compound	symmetry	system	functional	ionization potential (IP) [eV]
CdZnSe₂ (015)	Pnma	outermost layer Zn, subsurface Se, from the bulk band edges	r2SCAN+rVV10	5.43